Computed values

Au4SrAs2 (R-3m, rhombohedral) / PBEsol+D3(BJ) / calculated VBM–CBM gap: 0.00 eV